Compound, Symmetry, Functional, Result
Ca4 F30 Ge4 Sn1 Ti1, #148, HSE06, calculated band gap including spin-orbit coupling 4.49 eV
Al2 Ca1 Na2 O12 P2 Si1, #142, r2SCAN, calculated bandgap 6.09 eV
Ba2 Pd1 Sn1, #11, r2SCAN, E_f -0.73 eV atom⁻¹
Al12 Ru4 Y3, #194, r2SCAN, shear modulus G 81 GPa; elastic modulus (E) 202 GPa